Simulation summary

We ran GGA-PBEsol on SnAl3Ba2 (space group Pmm2, no. 25) and found that its wavenumber of the lowest-lying optical phonon at the Brillouin zone centre (negative if imaginary) is 67.72 cm⁻¹, its electron-phonon interaction constant lambda is 0.554 and its 300 K electron mean free path is 2.679 nm. When AlMg3N3 (space group P4/mmm, no. 123) is calculated with HISS, the electronic DOS in a window of about ±0.2 eV centered on the Fermi energy is 0.153 states/eV per atom, the C11 is 239.7 GPa, the C12 is 39.41 GPa, the C13 is 48.80 GPa, the C33 is 294.6 GPa and the C44 is -77.90 GPa.